First-principles data

## α-Al2O3 in R-3c, interstitial O, net spin 1 μB at charge +1 and 0 μB at charge 0
r2SCAN + one-dimensional multiphonon theory with HSE06 coupling results
remark: from an extrapolated curve; near or past the s-wave limit, so it only shows fast capture; depends on where the coupling is taken; such values missed their lab check badly, and real capture can be far faster
direct non-radiative multiphonon capture cross-section for holes at 300 K, defect initially in charge state 0: 5.8e-16 cm²

## beta-Si3N4, magnesium on the silicon site paired with the nitrogen vacancy, on the N site with 3 Si neighbours at a mean 1.73 Å, net spin 1 μB at charge 0 and 0 μB at charge -1
DD-r2SCAN + one-dimensional multiphonon theory with HSE06 coupling results
remark: one charge is never the lowest (negative U); from an extrapolated curve; near or past the s-wave limit, so it only shows fast capture; such values missed their lab check badly, and real capture can be far faster
direct non-radiative multiphonon capture cross-section for holes at 300 K, defect initially in charge state -1: 1.1e-13 cm²

## monoclinic HfO2 in P21/c, Cd on Hf's site, net spin 2 μB at charge +2 and 1 μB at charge +1
HISS + one-dimensional multiphonon theory with HSE06 coupling results
remark: the same atoms are lower as another defect; the carrier changes its orbital on the way; the host also self-traps holes; from an extrapolated curve; such values missed their lab check badly, and real capture can be far faster
direct non-radiative multiphonon capture cross-section for holes at 300 K, defect initially in charge state +1: 4.7e-18 cm²

## bixbyite In2O3, copper on the indium site, on the In site with 6 O neighbours at a mean 2.18 Å, net spin 2 μB at charge 0 and 1 μB at charge -1, in a metastable form at charge -1
r2SCAN + one-dimensional multiphonon theory with HSE06 coupling results
remark: one charge would lose its carrier to a band; the host also self-traps holes; from an extrapolated curve; other routes probably dominate; such values missed their lab check badly, and real capture can be far faster
direct non-radiative multiphonon capture cross-section for holes at 300 K, defect initially in charge state -1: 3.6e-17 cm²

## alpha-GaN, indium on the gallium site paired with the nitrogen vacancy, net spin 1 μB at charge +2 and 0 μB at charge +1
HSE06 + one-dimensional multiphonon theory results
remark: such values missed their lab check badly, and real capture can be far faster
direct non-radiative multiphonon capture cross-section for holes at 300 K, defect initially in charge state +1: 3.7e-21 cm²
direct non-radiative multiphonon capture cross-section for holes at 150 K, defect initially in charge state +1: 2.2e-23 cm²
direct non-radiative multiphonon capture cross-section for holes at 450 K, defect initially in charge state +1: 2.9e-20 cm²
direct multiphonon hole capture coefficient at 300 K for the defect in charge state +1: 3.7e-14 cm³/s
activation energy of the hole capture cross section near 300 K for charge state +1: 0.15 eV

## quartz (SiO2) in P3221, boron on the silicon site, net spin 1 μB at charge 0 and 0 μB at charge -1
DD-r2SCAN + one-dimensional multiphonon theory with HSE06 coupling results
remark: one vibration describes it poorly; the carrier changes its orbital on the way; from an extrapolated curve; other routes probably dominate; such values missed their lab check badly, and real capture can be far faster
direct non-radiative multiphonon capture cross-section for holes at 300 K, defect initially in charge state -1: 4.6e-19 cm²

## monoclinic ZrO2, tellurium on the oxygen site, on the O site with 3 Zr neighbours at a mean 2.09 Å, net spin 1 μB at charge +3 and 0 μB at charge +2, in a metastable form at charge +3
r2SCAN + one-dimensional multiphonon theory with HSE06 coupling results
remark: it has rearranged away from the named sites; one charge is never the lowest (negative U); the host also self-traps holes; the repulsion is overstated; depends on where the coupling is taken; such values missed their lab check badly, and real capture can be far faster
direct non-radiative multiphonon capture cross-section for holes at 300 K, defect initially in charge state +2: 1.1e-20 cm²

## 4H-SiC, technetium on the silicon site, on the quasi-cubic site of Si, net spin 2 μB at charge +1 and 1 μB at charge 0
r2SCAN + one-dimensional multiphonon theory with HSE06 coupling results
remark: other routes probably dominate; depends on where the coupling is taken; such values missed their lab check badly, and real capture can be far faster
electron capture cross section by direct multiphonon emission at 300 K for the defect in charge state +1: 3.2e-19 cm²

## β-Ga2O3, carbon on the oxygen site, on the O site with 3 Ga neighbours at a mean 1.87 Å, net spin 1 μB at charge +1 and 0 μB at charge 0
DD-r2SCAN + one-dimensional multiphonon theory with HSE06 coupling results
remark: one charge is never the lowest (negative U); the host also self-traps holes; from an extrapolated curve; depends on where the coupling is taken; such values missed their lab check badly, and real capture can be far faster
direct non-radiative multiphonon capture cross-section for holes at 300 K, defect initially in charge state 0: 3e-19 cm²

## diamond cubic Si, sulfur–vacancy pair, net spin 1 μB at charge +1 and 0 μB at charge 0
r2SCAN + one-dimensional multiphonon theory with HSE06 coupling results
remark: the spin is unsure; a lower electronic state was found; the carrier changes its orbital on the way; from an extrapolated curve; such values missed their lab check badly, and real capture can be far faster
direct non-radiative multiphonon capture cross-section for holes at 300 K, defect initially in charge state 0: 1.2e-15 cm²

## InGaZnO4 in P2/m, technetium on the gallium site, with its cations ordered, net spin 3 μB at charge +1 and 4 μB at charge 0
HISS + one-dimensional multiphonon theory with HSE06 coupling results
remark: other routes probably dominate; such values missed their lab check badly, and real capture can be far faster
electron capture cross section by direct multiphonon emission at 300 K for the defect in charge state +1: 4.9e-14 cm²
direct non-radiative multiphonon capture cross-section for holes at 300 K, defect initially in charge state 0: 1.5e-23 cm²